Calculations on the Ba-Au-Al compound Ba<sub>2</sub>Au<sub>5</sub>Al<sub>5</sub> in #38 with DFT (r2SCAN) yield an elastic constant C<sub>11</sub> of 122 GPa, an elastic constant C<sub>12</sub> of 50.1 GPa, an elastic constant C<sub>13</sub> of 58.7 GPa, an elastic constant C<sub>22</sub> of 130 GPa, an elastic constant C<sub>23</sub> of 69.8 GPa and an elastic constant C<sub>33</sub> of 125 GPa.
With DFT (r2SCAN), we obtain for Ti2Zn3Al3 in Pmmm an elastic constant C<sub>11</sub> of 220 GPa, an elastic constant C<sub>12</sub> of 67.3 GPa, an elastic constant C<sub>13</sub> of 63.5 GPa, an elastic constant C<sub>22</sub> of 216 GPa, an elastic constant C<sub>23</sub> of 64.6 GPa and an elastic constant C<sub>33</sub> of 217 GPa.
Calculations on Cs<sub>3</sub>MnO<sub>3</sub> (cesium manganese oxide) in #2 with r²SCAN+U yield an elastic constant C<sub>45</sub> of -0.6 GPa, an elastic constant C<sub>46</sub> of 0.7 GPa and an elastic constant C<sub>56</sub> of -7.4 GPa.
Calculations on Rb<sub>4</sub>PtSi<sub>2</sub>O<sub>7</sub> in #2 with DFT (r2SCAN) yield an elastic constant C<sub>24</sub> of 13.5 GPa, an elastic constant C<sub>25</sub> of 7.3 GPa, an elastic constant C<sub>26</sub> of 5.6 GPa, an elastic constant C<sub>34</sub> of 13.4 GPa, an elastic constant C<sub>35</sub> of 3.4 GPa and an elastic constant C<sub>36</sub> of 2.8 GPa.